{"formula": "4H-SiC", "sg": "P6_3mc", "case": "Sc-for-Si substitution paired with a Cl-for-C substitution, 4H polytype, charge -1, spin 1/2, on the hexagonal site of C and the quasi-cubic site of Si, about C1 symmetry, nucleus: Cl with 2 Si at 2.14 to 2.38 Å and 1 Sc at 2.33 Å, part of the defect, 2.38 Å from the atom with the most spin", "xc": "r2SCAN on HSE06 geometries", "CQ(³⁵Cl) [MHz]": -19.7, "Voronoi spin population of the atom [electrons]": 0.025}